Calculated properties

Q: What does r2SCAN meta-GGA give for MoSi2 (C11b structure) with Si replaced by Zn at the (112)[1-10] STGB (1.22 at/nm² of solute)?
A: The smallest distance between an zinc atom and any silicon atom is 2.24 Å, the smallest distance between an zinc atom and any molybdenum atom is 2.55 Å, the zinc solute charge by Bader partitioning is -0.08 e and the normal expansion relative to the clean grain boundary is 0.00 Å.